Simulation summary

PET-OMAD-S (machine-learned potential) predicts that Bi1 In2 Li1 S1 Se1 in Imm2 has a θ_D from the mean sound velocity of 158.7 K.

HSE gives phosphorus replacing magnesium in CaTi2O4-type magnesium aluminum oxide (x_P = 25%) a computed largest energy gap near the Fermi level of 2.513 eV, a computed HOMO-LUMO gap of 2.513 eV, a net spin magnetic moment per cell of 1 μB and a maximum spin magnetic moment on a single atom of 0.254 μB.